DFT results

B2 AuMg (Pm-3m), neutral magnesium vacancy, 32-atom cell, Au-rich; DFT (PBEsol); defect formation energy 0.74 eV
NaInO2 (R-3m), neutral interstitial copper, 28-atom cell, from the pure elements; MACE-MPA-0 (machine-learned potential); defect formation energy 3.25 eV
Ni2Si (Fm-3m), neutral native silicon interstitial, 24-atom cell, Ni-rich; DFT (r2SCAN); defect formation energy 1.12 eV
InGaBAs3 (P3m1), neutral indium on the gallium site, 24-atom cell, from the pure elements; DFT (PBE); defect formation energy 0.64 eV
ordered GaP0.25As0.75 (I-42m), neutral gallium on the arsenic site (site 1 of 2), 32-atom cell, from the pure elements; SevenNet-0 (machine-learned potential); defect formation energy 1.29 eV
Y3Sc2GaN6 (P3m1), neutral gallium on the scandium site (site 1 of 2), 36-atom cell, from the pure elements; SevenNet-0 (machine-learned potential); defect formation energy 3.96 eV
Nb3Te4 (P63/m), neutral tellurium vacancy (6-fold site), 28-atom cell, Nb-rich; MACE-MPA-0 (machine-learned potential); defect formation energy 2.09 eV
In2ScAlO6 (P-6m2), neutral scandium vacancy, 40-atom cell, from the pure elements; DFT (PBEsol); defect formation energy 13.42 eV